Calculated properties

Q: What does LDA+SOC give for Sb [Pm$\bar{3}$m, #221]?
A: The avg. Fermi velocity v$_F$ is 15.09 10⁵ m/s.